First-principles data

r²SCAN gives Pu2Ni2Sn (P4/mbm) an enthalpy of formation of -0.40 eV/atom.
r²SCAN predicts that Mg3Au2Ga4 (C2/m) has a single-crystal elastic constant C46 of -11.8 GPa.
r²SCAN gives hexagonal Mg$_3$ZnAl$_3$Ge$_2$ (No. 189) a minimum aluminum–germanium bond distance d$_{min}$ of 2.59 Å, a minimum zinc–aluminum bond distance d$_{min}$ of 2.63 Å and a minimum magnesium–zinc bond distance d$_{min}$ of 2.75 Å.
r²SCAN gives cubic RhPtCuZn (No. 216) a DOS at E$_F$ with SOC of 0.77 per eV per atom and a binding energy per atom relative to free atoms (SOC included) of 4.22 eV/atom.
r²SCAN predicts that tetragonal Ta$_2$W$_2$Ru (No. 139) has a ħω_p (intraband, unscreened) of 4.77 eV, a minimum Drude plasma frequency over polarization directions of 4.29 eV, a lowest bulk plasmon energy of 15.83 eV, a total solar absorptance of an opaque surface of 40 %, a light transmittance τ$_v$ of a 10 nm layer of 14 % and a width of the energy range where the principal components of Re ε differ in sign of 0.00 eV.
r²SCAN gives K (Fm-3m) an enthalpy of formation of 0.00 eV/atom.
r²SCAN + spin-orbit coupling predicts that CdO (P63/mmc) has a hole-band spin splitting of 0.00 meV, a valence-band linear Rashba/Dresselhaus spin-splitting coefficient of 0.00 eV Å, a spin splitting of the conduction band of 0.00 meV and a conduction-band spin-splitting constant α of 0.00 eV Å.
r²SCAN gives Mg3IrPd2Sn3 (P-62m) a calculated VBM–CBM gap of 0.00 eV.
r²SCAN+U+rVV10 predicts that monoclinic TlVI$_3$ (No. 15) has an average volume of thallium atoms by Bader partitioning of 33.7 Å³, an average volume of vanadium atoms by Bader partitioning of 13.1 Å³ and an average volume of iodine atoms by Bader partitioning of 43.5 Å³.
r²SCAN+rVV10 gives monoclinic Tl$_2$YBiSe$_4$ (No. 10) an average Bader charge of Tl of 0.56 e, an average Bader charge of Y of 1.95 e, an average Bader charge of Bi of 1.17 e and an average Bader charge of Se of -1.06 e.
r²SCAN predicts that tetragonal Zr$_4$MnPd$_3$ (No. 123) has a worst-axis resistivity scaling figure of merit ρ$_0$ × λ of 38.5 ×10⁻¹⁶ Ω m².
r²SCAN+U gives rhombohedral MgTi$_3$O$_6$ (No. 148) a largest magnetic moment from the spin density integrated over an atomic sphere of 0.45 Bohr magnetons.
r²SCAN predicts that Ca5Ga2 (Ibam) has a minimum calcium–gallium bond distance d$_{min}$ of 3.06 Å.
r²SCAN predicts that hexagonal MgV$_4$GaC$_2$ (No. 187) has a PDOS(E$_F$) of vanadium 3d orbitals per eV per atom of V of 0.90, a PDOS(E$_F$) of gallium 4s orbitals per eV per atom of Ga of 0.012, a PDOS(E$_F$) of gallium 4p orbitals per eV per atom of Ga of 0.14 and a PDOS(E$_F$) of carbon 2p orbitals per eV per atom of C of 0.044.
r²SCAN gives cubic ScCoRuSi (No. 216) an ε′(633 nm) of 2.5 and an imaginary part of the dielectric constant at a wavelength of 633 nm of 21.
r²SCAN gives monoclinic PdPt$_8$Al$_2$ (No. 12) an imaginary dielectric function ε$_2$ (interband only) at 3 eV of 12 and an imaginary dielectric function ε$_2$ (interband only) at 5 eV of 5.4.
r²SCAN+U+rVV10 gives MnH2I2 (C2/m) a H–H nearest-neighbor distance of 0.74 Å and a minimum manganese–iodine bond distance d$_{min}$ of 2.92 Å.
r²SCAN gives tetragonal Sr$_8$Ca (No. 139) a ħω_p of 3.08 eV, a √⟨v_F²⟩ of 5.46 ×10⁵ m/s, a product of electrical resistivity ρ and carrier mean free path λ of 29.4 ×10⁻¹⁶ Ω m², a lowest plasma frequency ω$_p$ of 3.05 eV, a maximum plasma energy ħω_p of 3.12 eV and a ρλ product along the best axis of 28.5 ×10⁻¹⁶ Ω m².
r²SCAN+U gives rhombohedral In$_3$VO$_6$ (No. 148) an effective mass of electrons of 0.29 m_e.
r²SCAN gives AgAsS (Pnma) an average Bader charge of Ag of 0.38 e, an average Bader charge of As of 0.30 e and an average Bader charge of S of -0.68 e.
r²SCAN gives monoclinic KEuGe$_2$O$_6$ (No. 15) an average volume of potassium atoms by Bader partitioning of 19.6 Å³, an average volume of europium atoms by Bader partitioning of 15.5 Å³, an average volume of germanium atoms by Bader partitioning of 8.0 Å³ and an average volume of oxygen atoms by Bader partitioning of 16.3 Å³.
r²SCAN+rVV10 predicts that monoclinic C$_3$H$_8$N$_4$O$_2$ (No. 14) has a Pugh's ratio B/G of 2.31, a longitudinal sound velocity v$_L$ of 3.86 km/s, a transverse sound velocity of 2.02 km/s, a mean sound speed of 2.26 km/s, a θ$_{Debye}$ of 332 K and a minimum lattice thermal conductivity of 1.1 W/mK.
r²SCAN+rVV10 predicts that Zn3In2Te6 (R3) has a single-crystal elastic constant C11 of 66.7 GPa, a single-crystal elastic constant C12 of 27.6 GPa, a single-crystal elastic constant C13 of 16.7 GPa, a single-crystal elastic constant C33 of 79.2 GPa, a single-crystal elastic constant C44 of 15.1 GPa and a single-crystal elastic constant C14 of 0.0 GPa.
r²SCAN+rVV10 shifted to the HSE06 gap gives Rb2Ce2MnSe6 (C2/m) a calculated blueshift of the absorption onset from the bandgap of 0.04 eV, a threshold energy for direct absorption of 10 per micrometer of 1.54 eV, an α at 589 nm (direct transitions only) of 8.3 per μm and an ideal solar cell efficiency for a 0.5 μm thick absorber with direct absorption only of 31.2 %.
r²SCAN+rVV10 predicts that RbPSe2S (Immm) has a calculated VBM–CBM gap of 1.35 eV.
r²SCAN+rVV10 predicts that monoclinic RbAuBrCl$_2$ (No. 12) has an energy offset between the first and second valence bands of 0.45 eV.
r²SCAN predicts that Ni5Pt2Sb (Fmmm) has a DOS at E$_F$ with SOC of 1.18 per eV per atom.
r²SCAN predicts that rhombohedral SrCa$_3$(CO$_3$)$_4$ (No. 155) has an energy offset between the first and second valence bands of 0.14 eV.
r²SCAN+rVV10 gives triclinic C$_{14}$H$_{10}$S$_5$ (No. 2) an average Bader charge of C of -0.11 e, an average Bader charge of H of 0.05 e and an average Bader charge of S of 0.20 e.
r²SCAN+rVV10 gives C4H2CoN2O5S (P21) a Co 3d orbital occupancy per atom of 7.2, a cobalt 3d band centre (filled states only, valence band top at zero) of -1.89 eV, a C 2p orbital occupancy per atom of 2.0, a carbon 2p band centre (filled states only, valence band top at zero) of -6.86 eV, an O 2p orbital occupancy per atom of 4.8 and an oxygen 2p band centre (filled states only, valence band top at zero) of -4.56 eV.
HSE06 gives monoclinic Na$_5$Fe$_3$F$_{14}$ (No. 14) a calculated VBM–CBM gap of 4.67 eV.
r²SCAN+rVV10 predicts that trigonal Sr$_3$(SH)$_4$S (No. 164) has an average volume of strontium atoms by Bader partitioning of 19.4 Å³, an average volume of hydrogen atoms by Bader partitioning of 7.3 Å³ and an average volume of sulfur atoms by Bader partitioning of 36.3 Å³.